Calculated properties

[MACE-MPA-0 (machine-learned potential)] rhombohedral CaB₂GeO₆ (space group No. 148): shear modulus (Hill average) = 68.15 GPa, Young's modulus (Hill average) = 172.8 GPa, elastic constant C11 = 301.4 GPa, elastic constant C12 = 82.96 GPa, elastic constant C13 = 67.71 GPa, elastic constant C33 = 147.6 GPa
[PET-OMat-S (machine-learned potential)] tetragonal SnZnLi₂Te₄ (space group No. 121): shear modulus (Hill average) = 11.50 GPa, Young's modulus (Hill average) = 30.09 GPa, elastic constant C11 = 37.91 GPa, elastic constant C12 = 25.94 GPa, elastic constant C13 = 17.87 GPa, elastic constant C33 = 37.07 GPa
[DFT (PBEsol)] rhombohedral InScSSe (space group No. 160): shear modulus (Hill average) = 24.99 GPa, Young's modulus (Hill average) = 63.21 GPa, elastic constant C11 = 80.95 GPa, elastic constant C12 = 23.75 GPa, elastic constant C13 = 24.70 GPa, elastic constant C33 = 95.61 GPa
[DFT (PBEsol)] tetragonal In₂BP₃ (space group No. 119): shear modulus (Hill average) = 40.32 GPa, Young's modulus (Hill average) = 104.6 GPa, elastic constant C11 = 141.4 GPa, elastic constant C12 = 40.15 GPa, elastic constant C13 = 65.40 GPa
[Stillinger-Weber (force field)] CdHgZn2Te4 (space group P-42m): shear modulus (Hill average) = 18.30 GPa, Young's modulus (Hill average) = 48.65 GPa, elastic constant C11 = 67.95 GPa, elastic constant C12 = 40.70 GPa, elastic constant C13 = 36.32 GPa, elastic constant C33 = 64.99 GPa
[PET-OMAD-S (machine-learned potential)] orthorhombic TaZrSi (space group No. 74): shear modulus (Hill average) = 68.59 GPa, Young's modulus (Hill average) = 178.4 GPa, Poisson's ratio (Hill average) = 0.301, longitudinal speed of sound in a polycrystal = 5.045 km/s, transverse speed of sound in a polycrystal = 2.693 km/s, elastic Debye temperature = 344.5 K
[PET-OMat-S (machine-learned potential)] rhombohedral Zn₂HgMgTe₄ (space group No. 160): shear modulus (Hill average) = 15.99 GPa, Young's modulus (Hill average) = 41.92 GPa, elastic constant C11 = 59.38 GPa, elastic constant C12 = 27.79 GPa, elastic constant C13 = 22.21 GPa, elastic constant C33 = 69.96 GPa
[GFN1-xTB (tight binding)] orthorhombic Al₃Ga₂P₃As₂ (space group No. 44): shear modulus (Hill average) = 34.97 GPa, Young's modulus (Hill average) = 89.39 GPa, Poisson's ratio (Hill average) = 0.278, Vickers hardness (empirical estimate) = 5.280 GPa, longitudinal speed of sound in a polycrystal = 5.699 km/s, transverse speed of sound in a polycrystal = 3.159 km/s
[PET-MAD-S 1.6 (machine-learned potential)] tetragonal GaAgZn₂Sr (space group No. 107): shear modulus (Hill average) = 21.54 GPa, Young's modulus (Hill average) = 57.41 GPa, elastic constant C11 = 101.9 GPa, elastic constant C12 = 21.45 GPa, elastic constant C13 = 47.52 GPa, elastic constant C33 = 77.06 GPa
[PET-OMat-S (machine-learned potential)] orthorhombic AgLi₃Pd₄Zr₄ (space group No. 44): shear modulus (Hill average) = 30.98 GPa, Young's modulus (Hill average) = 83.24 GPa, highest zone-centre vibration of the computed cell = 450.9 cm⁻¹, Poisson's ratio (Hill average) = 0.343, longitudinal speed of sound in a polycrystal = 4.238 km/s, transverse speed of sound in a polycrystal = 2.070 km/s
[PET-MAD-S 1.6 (machine-learned potential)] Na2PbS2 (space group P-3m1): shear modulus (Hill average) = 20.62 GPa, Young's modulus (Hill average) = 52.79 GPa, elastic constant C11 = 67.84 GPa, elastic constant C12 = 28.04 GPa, elastic constant C13 = 29.02 GPa, elastic constant C33 = 53.99 GPa
[DFT (PBEsol)] trigonal CaRbSbI₆ (space group No. 149): shear modulus (Hill average) = 3.07 GPa, Young's modulus (Hill average) = 8.19 GPa, elastic constant C11 = 18.92 GPa, elastic constant C12 = 11.11 GPa, elastic constant C13 = 6.90 GPa
[DFT (PBEsol)] GaB3Sb3As (space group Pmm2): shear modulus (Hill average) = 70.23 GPa, Young's modulus (Hill average) = 168.5 GPa, Poisson's ratio (Hill average) = 0.200, Vickers hardness (empirical estimate) = 10.61 GPa, longitudinal speed of sound in a polycrystal = 5.614 km/s
[PET-MAD-S 1.6 (machine-learned potential)] cubic V₂RbCsAs₄ (space group No. 216): shear modulus (Hill average) = 3.23 GPa, Young's modulus (Hill average) = 9.44 GPa, elastic constant C11 = 47.02 GPa, elastic constant C12 = 40.55 GPa, elastic constant C44 = 3.22 GPa, Poisson's ratio (Hill average) = 0.463
[Stillinger-Weber (force field)] hexagonal ZnHgSSe (space group No. 186): shear modulus (Hill average) = 28.29 GPa, Young's modulus (Hill average) = 74.88 GPa, elastic constant C11 = 109.7 GPa, elastic constant C12 = 52.46 GPa, elastic constant C13 = 48.56 GPa, elastic constant C33 = 117.1 GPa
[DFT (PBEsol)] orthorhombic Cd₄SrSe₂S₃ (space group No. 71): shear modulus (Hill average) = 31.47 GPa, Young's modulus (Hill average) = 81.95 GPa, Poisson's ratio (Hill average) = 0.302, longitudinal speed of sound in a polycrystal = 4.313 km/s, transverse speed of sound in a polycrystal = 2.297 km/s